Calculated properties

When hydroxylated wurtzite ZnO(0001) bearing 5.6 μ-OH per nm², after Cl replaced 1.8 OH per nm² (1.08 nm² cell) is calculated with r2SCAN+rVV10 (remark: a rebuilt layer, which a real surface needn't reach; the polar slab has an unscreened field), the vacuum level offset between the modified and unmodified surfaces (modified minus unmodified), referenced to the bulk-like region of the slab is 1.37 eV. We ran rev-vdW-DF2//r2SCAN+rVV10 on Si(100)-p(2×2) + 5.1 F/nm², adsorbed on the bare buckled-dimer surface (1.18 nm² cell) (remark: r2SCAN+rVV10 missed its lab check on level shifts) and found that its vacuum level offset between the modified and unmodified surfaces (modified minus unmodified), referenced to the bulk-like region of the slab is 0.93 eV. When Si0.5Ge0.5(100)-(2×1), initially with one H on each dimer atom, in which 4.9 H per nm² have been swapped for F (1.23 nm² cell) is calculated with r2SCAN+rVV10 (remark: a rebuilt layer, which a real surface needn't reach; one random arrangement of the alloy; this method missed its lab check on level shifts), the vacuum level offset between the modified and unmodified surfaces (modified minus unmodified), referenced to the bulk-like region of the slab is 0.86 eV. When initially bare bixbyite In2O3(111), after replacing 0.6 O per nm² by S (1.78 nm² cell) is calculated with rev-vdW-DF2//r2SCAN+rVV10, the vacuum level offset between the modified and unmodified surfaces (modified minus unmodified), referenced to the bulk-like region of the slab is 0.12 eV. When an initially adsorbate-free β-Ga2O3(010) surface in a rearranged configuration, at an adsorbed HCl loading of 10.2/nm² (1.37 nm² cell) is calculated with rev-vdW-DF2//r2SCAN+rVV10 (remark: a rebuilt layer, which a real surface needn't reach), the vacuum level offset between the modified and unmodified surfaces (modified minus unmodified), referenced to the bulk-like region of the slab is -0.02 eV. We ran r2SCAN+rVV10 on the initially bare amorphous InGaZnO4 surface after substitution of 2 F for each of 6.0 O atoms per nm² (1.16 nm² cell) (remark: one patch of a glass that a learned potential made) and found that its vacuum level offset between the modified and unmodified surfaces (modified minus unmodified), referenced to the bulk-like region of the slab is 0.29 eV. When α-Al2O3(0001) following HCl adsorption on the bare surface to θ = 7.3 nm⁻² (1.37 nm² cell) is calculated with HSE06//r2SCAN+rVV10 (remark: a rebuilt layer, which a real surface needn't reach), the vacuum level offset between the modified and unmodified surfaces (modified minus unmodified), referenced to the bulk-like region of the slab is 2.58 eV. We ran r2SCAN+rVV10 on hydroxylated α-cristobalite SiO2(101) (4.9 single silanols/nm²) after adsorption of 4.9 HCl/nm² (1.63 nm² cell) and found that its vacuum level offset between the modified and unmodified surfaces (modified minus unmodified), referenced to the bulk-like region of the slab is 1.02 eV. We ran r2SCAN+rVV10 on rearranged bare monoclinic HfO2(001) after adsorption of 0.9 HCl/nm² (1.05 nm² cell) and found that its vacuum level offset between the modified and unmodified surfaces (modified minus unmodified), referenced to the bulk-like region of the slab is -0.29 eV. We ran r2SCAN+rVV10 on Ge(100) slab with HF uptake of 1.6 molecules per square nanometre, built from the bare p(2×2) surface with buckled dimers (1.28 nm² cell) (remark: this method missed its lab check on level shifts) and found that its vacuum level offset between the modified and unmodified surfaces (modified minus unmodified), referenced to the bulk-like region of the slab is 0.53 eV. We ran RPBE//r2SCAN+rVV10 on 4H-SiC(0001) with 1 ML of OH atop Si, after OH-to-Cl exchange at 6.1 sites per nm² (0.98 nm² cell) (remark: on the hexagonally stacked one of this polytype's two terraces; r2SCAN+rVV10 missed its lab check on level shifts; the starting surface has a lower form) and found that its vacuum level offset between the modified and unmodified surfaces (modified minus unmodified), referenced to the bulk-like region of the slab is 0.73 eV. We ran HSE06//r2SCAN+rVV10 on anatase TiO2(001) with 4.7 terminal OH nm⁻², after Br substitution of 1.6 OH nm⁻² (1.28 nm² cell) (remark: a rebuilt layer, which a real surface needn't reach) and found that its vacuum level offset between the modified and unmodified surfaces (modified minus unmodified), referenced to the bulk-like region of the slab is 0.21 eV.